DFT results

We ran DFT (r2SCAN) on a neutral vacant Au site (Vac_Au) in B2 AuZn (No. 221) (supercell of 32 atoms, under gold-rich conditions) (remark: doubtful: it includes the strain energy of another functional's geometry) and found that its defect formation energy is 0.63 eV.
When a neutral vacant Ti site (Vac_Ti) in TiN (titanium nitride) (No. 139) (-1% biaxial (001) strain, 32-atom supercell, N-rich conditions) is calculated with DFT (PBEsol), the defect formation energy is -0.08 eV.
We ran rev-vdW-DF2 on a neutral Sb-on-Te antisite (3-fold site) in SnSb2S2Te2 (R3m) (28-atom cell, from the pure elements) (remark: doubtful) and found that its defect formation energy is 0.09 eV.
When a neutral Ga-on-As antisite (Ga_As) in GaAs (gallium arsenide) (supercell of 32 atoms, under arsenic-rich conditions) is calculated with DFT (r2SCAN) (remark: doubtful: it includes the strain energy of another functional's geometry), the defect formation energy is 3.39 eV.
We ran SevenNet-0 (machine-learned potential) on a neutral vacant Al site (Vac_Al) (site 4 of 4) in GaAl4P4As (No. 8) (30-atom supercell, elemental reference states) and found that its defect formation energy is 3.08 eV.
When a neutral vacant In site (Vac_In) (next to 1 N) in In4NP2As (No. 160) (32-atom supercell, elemental reference states) is calculated with PW91 (remark: doubtful: it includes the strain energy of another functional's geometry), the defect formation energy is 3.61 eV.
When a neutral Si vacancy (site 2 of 5) in GeSi5 (Cmc21) (36-atom cell, Ge-rich) is calculated with DFT (PBE) (remark: doubtful), the defect formation energy is 3.52 eV.
When a neutral W-on-Nb antisite in NbWS4 (P-6m2) (24-atom cell, from the pure elements) is calculated with PET-MAD-S 1.6 (machine-learned potential) (remark: doubtful: it includes the strain energy of another functional's geometry), the defect formation energy is 0.68 eV.
We ran DFT (PBEsol) on a neutral H interstitial (H_i) in ZrN (zirconium nitride) (No. 194) (+0.8% biaxial (0001) strain, 36-atom supercell, Zr-rich conditions) and found that its defect formation energy is 0.50 eV.
We ran DFT (PBEsol) on a neutral vacant C site (Vac_C) (site 5 of 5) in Ge5Si2C5 (No. 6) (24-atom supercell, elemental reference states) and found that its defect formation energy is 0.65 eV.
When a neutral Se interstitial in Se (P3121) (under -0.8% of biaxial strain in the (0001) plane, 27-atom cell, from the pure elements) is calculated with SevenNet-l3i5+D3(BJ) (machine-learned potential), the defect formation energy is 1.22 eV.
When a neutral vacant In site (Vac_In) in InGaZnO4 (indium gallium zinc oxide) (No. 160) (28-atom supercell, elemental reference states) is calculated with PET-OMat-S (machine-learned potential), the defect formation energy is 8.13 eV.
We ran DFT (PBE) on a neutral vacant C site (Vac_C) (site 5 of 5) in Zr3WTiC5 (zirconium tungsten titanium carbide) (No. 160) (30-atom supercell, elemental reference states) (remark: doubtful: the cells may differ in a second way, such as a distortion that only some of them made, so their differences needn't come from the stated change) and found that its defect formation energy is -0.39 eV.
When a neutral vacant O site (Vac_O) (site 2 of 2) in GaAlO3 (gallium aluminum oxide) (No. 155) (40-atom supercell, elemental reference states) is calculated with DFT (r2SCAN), the defect formation energy is 6.74 eV.
When neutral interstitial Ge (Ge_i) in Ge2InSbSe5 (No. 156) (36-atom supercell, elemental reference states) is calculated with PET-OMat-S (machine-learned potential) (remark: doubtful: it includes the strain energy of another functional's geometry), the defect formation energy is 0.46 eV.
We ran DFT (PBE) on a neutral vacant Se site (Vac_Se) (5-fold site) in Ni6MnSe8 (nickel manganese selenide) (No. 225) (30-atom supercell, elemental reference states) and found that its defect formation energy is 1.36 eV.
We ran DFT (r2SCAN) on a neutral In interstitial in Nb2InC MAX phase (P63/mmc) (32-atom cell, from the pure elements) (remark: doubtful: it includes the strain energy of another functional's geometry) and found that its defect formation energy is 6.10 eV.
We ran PBE+D3(BJ) on a neutral vacant Se site (Vac_Se) in Cd4S3Se (No. 215) (32-atom supercell, elemental reference states) (remark: doubtful: it includes the strain energy of another functional's geometry) and found that its defect formation energy is 2.89 eV.
When a neutral single vacancy (Vac_Ge) in Ge (No. 166) ((111) biaxial strain ε = +1.6%, 32-atom cell, relative to the pure elements) is calculated with PET-OMat-S (machine-learned potential), the defect formation energy is 2.57 eV. Experimentally, Ge (Fd-3m) has a vacancy formation energy of 192.9 kJ/mol.
We ran PBE+rVV10L on a neutral Ta-on-Nb antisite in TaNbTe8 (P422) (40-atom cell, from the pure elements) (remark: doubtful: it includes the strain energy of another functional's geometry) and found that its defect formation energy is 0.38 eV.
When a neutral vacant In site (Vac_In) (site 1 of 3) in In3GaSe4 (indium gallium selenide) (No. 156) (32-atom supercell, elemental reference states) is calculated with DFT (LDA) (remark: doubtful: it includes the strain energy of another functional's geometry), the defect formation energy is 2.68 eV.
We ran DFT (PBEsol) on a neutral vacant Sb site (Vac_Sb) (next to 1 Al and 3 Ga) in InGa3Al2Sb6 (indium gallium aluminum antimonide) (No. 156) (36-atom supercell, elemental reference states) (remark: doubtful) and found that its defect formation energy is 2.64 eV.
When a neutral vacant Ge site (Vac_Ge) (site 2 of 3) in Ge5C (No. 119) (supercell of 30 atoms, under germanium-rich conditions) is calculated with PW91 (remark: doubtful: it includes the strain energy of another functional's geometry), the defect formation energy is -0.27 eV.
We ran PET-OMat-S (machine-learned potential) on a neutral Cu-on-Ag antisite (Cu_Ag) (site 2 of 3) in CuAg7O4 (copper silver oxide) (No. 166) (24-atom supercell, elemental reference states) and found that its defect formation energy is -0.18 eV.
When a neutral vacant Sn site (Vac_Sn) in Ta6InSn intermetallic (No. 200) (32-atom supercell, elemental reference states) is calculated with DFT (PBE), the defect formation energy is 4.00 eV.
We ran DFT (r2SCAN) on a neutral vacant Ti site (Vac_Ti) in HfZr2Ti2N5 (hafnium zirconium titanium nitride) (No. 12) (30-atom supercell, elemental reference states) and found that its defect formation energy is 2.23 eV.
We ran DFT (PBE) on a neutral O vacancy in spinel ZnGa2O4 (Fd-3m) (28-atom cell, from the pure elements) (remark: doubtful: it includes the strain energy of another functional's geometry) and found that its defect formation energy is 4.55 eV.
We ran PET-OMAD-S (machine-learned potential) on a neutral vacant Cd site (Vac_Cd) in rock salt CdSe (supercell of 32 atoms, under cadmium-rich conditions) (remark: doubtful) and found that its defect formation energy is 1.81 eV.
We ran MACE-MPA-0 (machine-learned potential) on a neutral vacant Sn site (Vac_Sn) in a sheet of SnO (tin oxide) (supercell of 36 atoms, under oxygen-rich conditions) and found that its defect formation energy is -0.79 eV.
When neutral interstitial Sn (Sn_i) in SrSn2As2 (strontium tin arsenide) (No. 166) ((0001) biaxial strain ε = +1.6%, 35-atom cell, relative to the pure elements) is calculated with DFT (PBE) (remark: doubtful: it includes the strain energy of another functional's geometry), the defect formation energy is 3.71 eV.
We ran revPBE+D3(BJ) on a neutral vacant O site (Vac_O) in stishovite (SiO2) (supercell of 24 atoms, under oxygen-rich conditions) (remark: doubtful: it includes the strain energy of another functional's geometry) and found that its defect formation energy is 6.45 eV.
We ran DFT (r2SCAN) on a neutral vacant O site (Vac_O) (site 5 of 6) in Mg5ZnO6 (magnesium zinc oxide) (No. 8) (36-atom supercell, elemental reference states) and found that its defect formation energy is 6.26 eV.